With r2SCAN meta-GGA, we obtain for FeNi2Pt9 (space group P4/mmm) a volume of 14.4 Å³/atom.

With r2SCAN meta-GGA, we obtain for NbRhPt4 (space group Cmmm) a bulk modulus of 262 GPa.

Calculations on Rb8Sb2S (space group Immm) with r²SCAN+rVV10 yield an electrons per atom (filled shells, Rb 4p) of 6.0, a band centre from the valence band top (filled shells, Rb 4p) of -12.37 eV, an electrons per atom (filled shells, Sb 5s) of 1.8, a band centre from the valence band top (filled shells, Sb 5s) of -7.23 eV, an electrons per atom (filled shells, Sb 5p) of 4.8 and a band centre from the valence band top (filled shells, Sb 5p) of -0.37 eV.

With r2SCAN meta-GGA, we obtain for Ba3Ir2Si4 (space group C2/m) an interband ε2 (3 eV) of 8.3 and an interband ε2 (5 eV) of 6.6.